DFT results

When SiTa2 in I4/mcm is calculated with r²SCAN, the root-mean-square Fermi velocity is 4.02 10⁵ m/s, the plasma frequency along a is 3.29 eV, the plasma frequency along b is 3.29 eV and the plasma frequency along c is 3.95 eV.
When B1 CTa is calculated with r²SCAN, the root-mean-square Fermi velocity is 10.10 10⁵ m/s, the plasma frequency along a is 8.48 eV, the plasma frequency along b is 8.48 eV and the plasma frequency along c is 8.48 eV.
We ran r²SCAN on CuSn3Zr5 in P6_3/mcm and found that its root-mean-square Fermi velocity is 2.62 10⁵ m/s, its plasma frequency along a is 1.83 eV, its plasma frequency along b is 1.83 eV and its plasma frequency along c is 3.62 eV.
When Au2Ir3 in R-3m is calculated with r²SCAN, the root-mean-square Fermi velocity is 5.25 10⁵ m/s, the plasma frequency along a is 6.76 eV, the plasma frequency along b is 6.76 eV and the plasma frequency along c is 5.43 eV.
We ran r²SCAN on CaNbO6SrTi in F-43m and found that its root-mean-square Fermi velocity is 5.38 10⁵ m/s, its plasma frequency along a is 3.62 eV, its plasma frequency along b is 3.62 eV and its plasma frequency along c is 3.62 eV.
When Nb2Co3Si in P63/mmc is calculated with r²SCAN, the root-mean-square Fermi velocity is 1.69 10⁵ m/s, the plasma frequency along a is 2.28 eV, the plasma frequency along b is 2.28 eV and the plasma frequency along c is 2.65 eV.
When Ir3Tc in P6_3/mmc is calculated with r²SCAN, the root-mean-square Fermi velocity is 5.37 10⁵ m/s, the plasma frequency along a is 6.57 eV, the plasma frequency along b is 6.57 eV and the plasma frequency along c is 7.09 eV.
When Sc3MgNi4 in R-3m is calculated with r²SCAN, the root-mean-square Fermi velocity is 5.24 10⁵ m/s, the plasma frequency along a is 5.50 eV, the plasma frequency along b is 5.50 eV and the plasma frequency along c is 5.42 eV.
When CdPtY4 in F-43m is calculated with r²SCAN, the root-mean-square Fermi velocity is 1.67 10⁵ m/s, the plasma frequency along a is 1.51 eV, the plasma frequency along b is 1.51 eV and the plasma frequency along c is 1.51 eV.
We ran r²SCAN on Al8CoTa2 in P4/mmm and found that its root-mean-square Fermi velocity is 5.37 10⁵ m/s, its plasma frequency along a is 5.20 eV, its plasma frequency along b is 5.20 eV and its plasma frequency along c is 3.75 eV.
We ran r²SCAN on B3Mo in R-3m and found that its root-mean-square Fermi velocity is 5.30 10⁵ m/s, its plasma frequency along a is 2.95 eV, its plasma frequency along b is 2.95 eV and its plasma frequency along c is 3.01 eV.
When AlBaGe in P-6m2 is calculated with r²SCAN, the root-mean-square Fermi velocity is 5.34 10⁵ m/s.
When Ni4TiZn3 in Pmma is calculated with r²SCAN, the root-mean-square Fermi velocity is 3.88 10⁵ m/s, the plasma frequency along a is 4.05 eV, the plasma frequency along b is 2.36 eV and the plasma frequency along c is 3.85 eV.
When Ca2O32Ta15 in R-3 is calculated with r²SCAN, the root-mean-square Fermi velocity is 0.81 10⁵ m/s, the plasma frequency along a is 0.60 eV, the plasma frequency along b is 0.60 eV and the plasma frequency along c is 0.55 eV.
When Ir4Mg3Ta in P4/mmm is calculated with r²SCAN, the root-mean-square Fermi velocity is 8.33 10⁵ m/s, the plasma frequency along a is 4.84 eV, the plasma frequency along b is 4.84 eV and the plasma frequency along c is 5.85 eV.
When C4NbZr3 in R-3m is calculated with r²SCAN, the root-mean-square Fermi velocity is 5.62 10⁵ m/s, the plasma frequency along a is 4.21 eV, the plasma frequency along b is 4.21 eV and the plasma frequency along c is 3.84 eV.
When B3Pd5 in I4/mcm is calculated with r²SCAN, the root-mean-square Fermi velocity is 3.56 10⁵ m/s, the plasma frequency along a is 3.54 eV, the plasma frequency along b is 3.54 eV and the plasma frequency along c is 3.21 eV.
When Mo4Ru in R-3m is calculated with r²SCAN, the root-mean-square Fermi velocity is 4.85 10⁵ m/s, the plasma frequency along a is 6.33 eV, the plasma frequency along b is 6.33 eV and the plasma frequency along c is 6.63 eV.
When Au3Li in Pm-3m is calculated with r²SCAN, the root-mean-square Fermi velocity is 9.46 10⁵ m/s, the plasma frequency along a is 6.65 eV, the plasma frequency along b is 6.65 eV and the plasma frequency along c is 6.65 eV.
We ran r²SCAN on δ-NTa and found that its root-mean-square Fermi velocity is 11.00 10⁵ m/s, its plasma frequency along a is 10.51 eV, its plasma frequency along b is 10.51 eV and its plasma frequency along c is 10.51 eV.
When Ti4Cd3 in I4/mmm is calculated with r²SCAN, the root-mean-square Fermi velocity is 4.00 10⁵ m/s, the plasma frequency along a is 3.81 eV, the plasma frequency along b is 3.81 eV and the plasma frequency along c is 3.32 eV.
We ran r²SCAN on tetragonal Ge3Nb5 and found that its root-mean-square Fermi velocity is 3.33 10⁵ m/s, its plasma frequency along a is 2.84 eV, its plasma frequency along b is 2.84 eV and its plasma frequency along c is 2.75 eV.
When Rh3Sb in Pm-3m is calculated with r²SCAN, the root-mean-square Fermi velocity is 4.47 10⁵ m/s, the plasma frequency along a is 3.58 eV, the plasma frequency along b is 3.58 eV and the plasma frequency along c is 3.58 eV.
When ordered Ti2Ga2.5Al0.5 in P4/m is calculated with r²SCAN, the root-mean-square Fermi velocity is 3.78 10⁵ m/s, the plasma frequency along a is 3.78 eV, the plasma frequency along b is 3.78 eV and the plasma frequency along c is 2.85 eV.
When Hf2Ge in I4/mcm is calculated with r²SCAN, the root-mean-square Fermi velocity is 5.09 10⁵ m/s.
When W5Ge3 in I4/mcm is calculated with r²SCAN, the root-mean-square Fermi velocity is 3.12 10⁵ m/s, the plasma frequency along a is 3.57 eV, the plasma frequency along b is 3.57 eV and the plasma frequency along c is 3.45 eV.
We ran r²SCAN on HfNbPt6 in P63/mmc and found that its root-mean-square Fermi velocity is 2.94 10⁵ m/s, its plasma frequency along a is 2.82 eV, its plasma frequency along b is 2.82 eV and its plasma frequency along c is 1.88 eV.
We ran r²SCAN on Ni4Sc3Ti in P4/mmm and found that its root-mean-square Fermi velocity is 4.50 10⁵ m/s, its plasma frequency along a is 5.43 eV, its plasma frequency along b is 5.43 eV and its plasma frequency along c is 2.88 eV.
When In4PS8 in F-43m is calculated with r²SCAN, the root-mean-square Fermi velocity is 6.05 10⁵ m/s.
We ran r²SCAN on CoTa2 in I4/mcm and found that its root-mean-square Fermi velocity is 3.15 10⁵ m/s, its plasma frequency along a is 3.63 eV, its plasma frequency along b is 3.63 eV and its plasma frequency along c is 3.54 eV.
We ran r²SCAN on Ti2W2C3 in R-3m and found that its root-mean-square Fermi velocity is 5.20 10⁵ m/s, its plasma frequency along a is 5.25 eV, its plasma frequency along b is 5.25 eV and its plasma frequency along c is 3.68 eV.
We ran r²SCAN on Au2CaSi in Cmcm and found that its root-mean-square Fermi velocity is 7.38 10⁵ m/s, its plasma frequency along a is 4.86 eV, its plasma frequency along b is 5.50 eV and its plasma frequency along c is 5.12 eV.